Computed values

compound; case; method; remark; initial-state contribution to the O 1s binding energy shift from the average over O atoms in the defect-free film [eV]; initial-state O 1s core-level shift (CLS) from the same atom's binding energy in the pristine structure [eV]
amorphous In-Ga-O with In:Ga = 1:5; "O atom (bonded to 1 In and 2 Ga; 3.46 Å from the defect) at interstitial H (charge -1; as H on metal; nearest metals Ga at 1.6 Å, Ga at 2.9 Å, In at 3.4 Å, In at 3.4 Å and Ga at 3.5 Å)"; r²SCAN; "not checked against measurements; a learned potential made the glass; usually not the lowest form at this charge; without the cell's charged background, about 0.2 eV higher per unit of positive charge; with the core hole its sign may differ"; -0.19; 0.03
a-Ga2O3; "O atom (bonded to 3 Ga; 2.36 Å from the defect) at an O vacancy (charge +2; the missing O was bonded to 3 Ga; nearest metals Ga at 1.9 Å, Ga at 2.1 Å, Ga at 2.4 Å, Ga at 3.5 Å and Ga at 3.5 Å)"; r²SCAN; "not checked against measurements; a learned potential made the glass; without the cell's charged background, about 0.2 eV higher per unit of positive charge; with the core hole its sign may differ"; 0.22; 0.45